Computed values

Within rev-vdW-DF2//r²SCAN+rVV10, Ti(NMe2)4 adsorbed on a free sheet of graphene (molecular adsorption, coverage 0.77 nm⁻²) (remark: not checked against measurements) is found to have a ΔE_ads (negative means binding) of -0.62 eV. Within RPA+rSE@PBEsol//r²SCAN+rVV10, HF adsorbed on a free monolayer of WSe2 (coverage 0.66 per nm², intact) (remark: not checked against measurements; probably bound too strongly, as single excitations are large) is found to have a ΔE_ads (negative means binding) of -0.12 eV. CF2 adsorbed on silicon (100)-(2×1) with one NH2 and one H on every dimer, the NH2 groups lined up on the same side of the row (molecular adsorption, coverage 0.85 nm⁻²) was studied in ωB97M-V//r²SCAN+rVV10 (remark: not checked against measurements; at best metastable, as a reacted form is lower in r2SCAN+rVV10), where its ΔE_ads (negative means binding) equals -0.67 eV. aniline adsorbed on amorphous Si3N4 with 4.3 NH2 and 4.3 NH per nm² (molecular adsorption, coverage 0.86 nm⁻²) was studied in ωB97M-V//r²SCAN+rVV10 (remark: not checked against measurements; one small patch, and a learned potential made the glass; the surface is metastable, as it has a lower form), where its ΔE_ads (negative means binding) equals -0.92 eV. CH3NH2 adsorbed on Ni/Si-terminated NiSi(111) was studied in rev-vdW-DF2 (remark: this method missed its lab check), where its binding energy to the surface (negative if bound) equals -1.47 eV and its formation energy (gas-phase references: CH4, NH3, H2) equals -0.43 eV. SiCl4 on the (101) surface of α-cristobalite SiO2 carrying 4.9 Cl atoms per nm² (molecular adsorption, coverage 0.61 nm⁻²) was studied in RPA+rSE@PBEsol//r²SCAN+rVV10 (remark: not checked against measurements), where its ΔE_ads (negative means binding) equals -0.33 eV. tBuCOOH adsorbed on Ru(0001), with a quarter layer of O in hcp hollows (2×2) (coverage 0.99 per nm², intact) was studied in rev-vdW-DF2 (remark: not checked against measurements), where its ΔE_ads (negative means binding) equals -1.35 eV. Within rev-vdW-DF2, CH2F2 adsorbed on bare cubic TaN(100), distorted (coverage 0.65 per nm², intact) (remark: the same calculation in r2SCAN+rVV10 missed its lab check; the thin slab distorts; the surface is metastable, as it has a lower form) is found to have a ΔE_ads (negative means binding) of -0.41 eV. Within RPBE-D3//r²SCAN+rVV10, CF2 adsorbed on fluorinated anatase TiO2(101), with 5.2 terminal F and 5.2 bridging F per nm² (molecular adsorption, coverage 0.86 nm⁻²) (remark: not checked against measurements; at best metastable, as a reacted form is lower in r2SCAN+rVV10) is found to have a ΔE_ads (negative means binding) of 0.01 eV. Within r²SCAN+rVV10//rev-vdW-DF2, CH3I adsorbed on Si-terminated CoSi2(111) (remark: the same calculation in rev-vdW-DF2 missed its lab check) is found to have a binding energy to the surface (negative if bound) of -0.66 eV and a formation energy (gas-phase references: CH4, HI, H2) of 0.08 eV. BuSH adsorbed on bare C54-TiSi2(001) (molecular adsorption, coverage 0.64 nm⁻²) was studied in optB88-vdW (remark: not checked against measurements; the thin slab distorts; the surface is metastable, as it has a lower form), where its ΔE_ads (negative means binding) equals -1.48 eV. Within RPBE, Cl* on clean Ni(111) (1.20 adsorbates per nm²) (remark: the same calculation in r2SCAN+rVV10 missed its lab check) is found to have a ΔE_ads (negative means binding) of -3.14 eV and an adsorption energy relative to ½ Cl2 of -1.84 eV. TiCp2Cl2 adsorbed on bare Cu(111) (molecular adsorption, coverage 1.14 nm⁻²) was studied in r²SCAN+rVV10 (remark: this method missed its lab check), where its ΔE_ads (negative means binding) equals -1.56 eV. the H2S/amorphous InGaZnO4 adsorption system with a bare substrate (molecular adsorption, coverage 0.86 nm⁻²) was studied in RPBE-D3//r²SCAN+rVV10 (remark: not checked against measurements; one small patch, and a learned potential made the glass; at best metastable, as a reacted form is lower in r2SCAN+rVV10), where its ΔE_ads (negative means binding) equals -0.78 eV. Within RPBE-D3//r²SCAN+rVV10, adsorbed CO on rutile SnO2(110) after fluorination to 4.7 terminal plus 4.7 bridging F per nm² (molecular adsorption, coverage 0.78 nm⁻²) (remark: not checked against measurements; depends on the slab's thickness) is found to have a ΔE_ads (negative means binding) of -0.16 eV. RuCp2 adsorbed on amorphous Si2N2O with 1.7 NH2, 3.4 OH and 3.4 NH per nm² (coverage 0.85 per nm², intact) was studied in ωB97M-V//r²SCAN+rVV10 (remark: not checked against measurements; one small patch, and a learned potential made the glass; the surface is metastable, as it has a lower form), where its ΔE_ads (negative means binding) equals -0.85 eV.